1. BrOTi (Pmmn): r2SCAN+U+rVV10 layer thickness between outermost nuclei 5.61 Å, layer strain when freed 0.0 %, layer spacing in the crystal 8.51 Å, shortest contact between layers 3.88 Å
2. As2HfTe2Zr (Imm2), (010) face, top layer As, then HfZrTe2: r²SCAN work function 5.00 eV
3. BaAu2Sb2 (P21/m), (001) surface, ending in Ba over Sb: r2SCAN+rVV10 work function 2.31 eV
4. ordered MgSe0.8S0.2 (Immm), (105) face, top layer Mg5Se4S, then Mg5Se4S: r²SCAN surface energy 0.41 J/m²